First-principles data

Cr2B (space group I4/mcm) by r²SCAN (remark: has imaginary modes) => most imaginary phonon frequency -58 1/cm, highest lattice vibrational frequency 671 1/cm
CuZnF5 (space group C2/c) by r²SCAN (remark: has imaginary modes) => most imaginary phonon frequency -28 1/cm, highest lattice vibrational frequency 614 1/cm, zone-center wavenumber νLO of the highest longitudinal mode 614 1/cm